When GaAlBAs3 (Imm2) is calculated with DFT (LDA) (remark: doubtful: it includes the strain energy of another functional's geometry), the formation energy is -0.1 eV per atom.
When Li2RhO2F (P-3m1, no. 164) is calculated with B3LYP, the calculated smallest direct gap is 3.965 eV.
We ran MACE-MPA-0 (machine-learned potential) on HfZrCo2Zn (Imm2, no. 44) (uniaxial strain ε = +2.25% along [010]) (remark: without LO-TO splitting) and found that its highest zone-center phonon frequency is 246 cm⁻¹.
We ran revTPSS on RhSi2 (Fm-3m, no. 225) and found that its density of states within about 0.2 eV of the Fermi level is 0.324 states/eV per atom and its mean Fermi velocity is 8.411 10⁵ m/s.
When Pb5SSeTe3 (R3m) is calculated with DFT (LDA), the bulk modulus is 53 GPa.
We ran r2SCAN+SOC on Sr2PtZn (R3m) and found that its formation energy is -0.6 eV per atom.
When Ca2PN3 (Cmc21) is calculated with DFT-PBEsol, the hole mass (harmonic mean over directions) is 1.650 m_e, the shear modulus (Hill average) is 56.37 GPa, the Young's modulus (Hill average) is 147.1 GPa, the Poisson's ratio (Hill average) is 0.304 and the longitudinal speed of sound in a polycrystal is 8.034 km/s.
When AuSn (P6/mmm, no. 191) (lattice fixed to that of CuSn) is calculated with DFT-HSE06, the lowest optical phonon at the zone centre (negative if imaginary) is -94.08 cm⁻¹.
We ran SevenNet-0 (machine-learned potential) on WSi2 (P6422, no. 181) (lattice fixed to that of MnSi2) and found that its lowest optical phonon at the zone centre (negative if imaginary) is 94.50 cm⁻¹.
When Ti8PbGe3 (Imm2, no. 44) is calculated with r2SCAN+SOC, the density of states within about 0.4 eV of the Fermi level is 0.743 states/eV per atom.
We ran HISS on La4Cu3Ge (Pmm2, no. 25) ((001) plane strained biaxially by +1.6%) and found that its density of states within about 0.2 eV of the Fermi level is 0.841 states/eV per atom.
When Mg2GeO4 (Imma, no. 74) is calculated with DFT-r2SCAN, the formation energy is -2.6 eV per atom.
We ran MACE-MPA-0 (machine-learned potential) on IrGa2 (Immm, no. 71) and found that its formation energy is -0.4 eV per atom.
When BeZn2Ge3As6 (C2, no. 5) is calculated with DFT-HSE06 (remark: doubtful), the calculated band gap is 0.3 eV.
When SrSiO3 (Pm-3m) is calculated with optPBE-vdW, the lowest optical phonon at the zone centre (negative if imaginary) is 242.2 cm⁻¹.
We ran DFT-r2SCAN on WCo3Al2 (P4/mmm) (+0.75% biaxial strain in the (001) plane) and found that its strain normal to the (001) plane is -0.610 %.